Calculations on a two-dimensional crystal of GeSb2Se2Te2 (+2.4% biaxial strain in its plane) with CHGNet 0.3.0 (machine-learned potential) yield an energy difference ΔE with respect to the unstrained lattice of 3.136 meV per atom and an average in-plane stress (tensile positive) of 0.937 N/m.
With rigid-ion Morse (force field), we obtain for ZrO2 (P42/nmc) (+1% uniaxial strain along [110]) (remark: doubtful) an energy difference ΔE with respect to the unstrained lattice of 2.146 meV per atom and a stress along the uniaxial loading direction (positive for tension) of 6.240 GPa.
With PET-MAD-S 1.6 (machine-learned potential), we obtain for Ag3Bi2SbSe6 (P-3m1) (+2.4% shear strain between [1-100] and [0001]) an energy difference ΔE with respect to the unstrained lattice of 0.776 meV per atom and a shear stress of 0.435 GPa.
Calculations on dyscrasite (Ag3Sb) (Pmm2) (+1.5% shear strain between [001] and [010]) with SevenNet-l3i5 (machine-learned potential) yield an energy difference ΔE with respect to the unstrained lattice of 0.207 meV per atom and a shear stress of 0.218 GPa.
Calculations on Sc3AlN4 (P4/mmm) (+2.4% uniaxial strain along [110]) with PET-OMAD-S+D3(BJ) (machine-learned potential) yield an energy difference ΔE with respect to the unstrained lattice of 7.006 meV per atom and a stress along the uniaxial loading direction (positive for tension) of 8.634 GPa.
With r2SCAN, we obtain for CaHf2O5 (Cmcm) (+0.75% biaxial strain in the (001) plane) an energy difference ΔE with respect to the unstrained lattice of 1.410 meV per atom and a mean biaxial stress (tension positive) of 2.299 GPa.
Calculations on Sb2Te3 (Pnma) (-1.2% uniaxial strain along [001]) with PBE+D3(BJ) yield an energy difference ΔE with respect to the unstrained lattice of 0.562 meV per atom and a stress along the uniaxial loading direction (positive for tension) of -0.471 GPa.
Calculations on HfNbO4 (Pmmn) (+0.5% biaxial strain in the (001) plane) with PET-OMAD-S (machine-learned potential) yield an energy difference ΔE with respect to the unstrained lattice of 0.933 meV per atom and a mean biaxial stress (tension positive) of 2.823 GPa.
With LDA, we obtain for a two-dimensional crystal of AsGaSe2Te (+3% biaxial strain in its plane) an energy difference ΔE with respect to the unstrained lattice of 14.47 meV per atom and an average in-plane stress (tensile positive) of 2.952 N/m.
Calculations on LaCu2Si2 (I4/mmm) (+1.5% uniaxial strain along [110]) with PET-OMAD-S (machine-learned potential) yield an energy difference ΔE with respect to the unstrained lattice of 1.537 meV per atom and a stress along the uniaxial loading direction (positive for tension) of 1.986 GPa.
Calculations on RbCaBr2I (Pmma) (+1.2% uniaxial strain along [001]) with PET-OMat-S+D3(BJ) (machine-learned potential) yield an energy difference ΔE with respect to the unstrained lattice of 0.424 meV per atom and a stress along the uniaxial loading direction (positive for tension) of 0.279 GPa.
Calculations on B1 aluminum nitride (+2% uniaxial strain along [111], other dimensions held) with PBEsol+D3 yield an energy difference ΔE with respect to the unstrained lattice of 6.969 meV per atom and a stress along the uniaxial loading direction (positive for tension) of 13.36 GPa.
Calculations on Sn3Si4Ge7 (R3m) (+1% biaxial strain in the (0001) plane) with r2SCAN yield an energy difference ΔE with respect to the unstrained lattice of 2.314 meV per atom and a mean biaxial stress (tension positive) of 1.511 GPa.
With LDA, we obtain for PtNi3GeSi3 (Pm) (+3% uniaxial strain along [100]) (remark: doubtful) an energy difference ΔE with respect to the unstrained lattice of 6.979 meV per atom.
Calculations on PtVSi (P63/mmc) (-0.75% biaxial strain in the (0001) plane) with CHGNet 0.3.0 (machine-learned potential) yield an energy difference ΔE with respect to the unstrained lattice of 0.647 meV per atom and a mean biaxial stress (tension positive) of -0.879 GPa.
Calculations on WMoN2 (Pnnm) (+1.6% biaxial strain in the (001) plane) with PBE (remark: doubtful) yield an energy difference ΔE with respect to the unstrained lattice of 11.08 meV per atom.
Calculations on hexagonal tungsten mononitride (P-6m2) (-1.2% biaxial strain in the (0001) plane) with PET-MAD-S 1.6 (machine-learned potential) yield an energy difference ΔE with respect to the unstrained lattice of 5.506 meV per atom and a mean biaxial stress (tension positive) of -7.564 GPa.
With Stillinger-Weber (force field), we obtain for a two-dimensional crystal of W3MoS8 (+2% uniaxial strain in its plane, at right angles to a shortest lattice vector, other dimensions held) an energy difference ΔE with respect to the unstrained lattice of 4.199 meV per atom and a uniaxial stress as force per unit width (positive for tension) of 2.346 N/m.
With MACE-MPA-0 (machine-learned potential), we obtain for In2GaP3 (Imm2) (+1.5% uniaxial strain along [100]) an energy difference ΔE with respect to the unstrained lattice of 1.428 meV per atom and a stress along the uniaxial loading direction (positive for tension) of 1.227 GPa.
Calculations on Mn4NiZn5 (Cmmm) (+3% biaxial strain in the (001) plane) with PBEsol (remark: doubtful) yield an energy difference ΔE with respect to the unstrained lattice of 2.368 meV per atom.
Calculations on Pb3S2Se (Immm) (-0.75% uniaxial strain along [100]) with PBEsol yield an energy difference ΔE with respect to the unstrained lattice of 0.290 meV per atom and a stress along the uniaxial loading direction (positive for tension) of -0.465 GPa.
Calculations on K4OI2 (I4/mmm) (+2% biaxial strain in the (100) plane, other dimensions held) with PET-OMat-S+D3(BJ) (machine-learned potential) yield an energy difference ΔE with respect to the unstrained lattice of 3.382 meV per atom and a mean biaxial stress (tension positive) of 0.742 GPa.
Calculations on CaMg2As2 (P-3m1) (-0.8% biaxial strain in the (0001) plane) with PET-OMat-S+D3(BJ) (machine-learned potential) yield an energy difference ΔE with respect to the unstrained lattice of 1.158 meV per atom and a mean biaxial stress (tension positive) of -1.041 GPa.
With PET-OMAD-S (machine-learned potential), we obtain for Nb5C2N3 (Immm) (+2.4% biaxial strain in the (001) plane) an energy difference ΔE with respect to the unstrained lattice of 18.52 meV per atom and a mean biaxial stress (tension positive) of 11.00 GPa.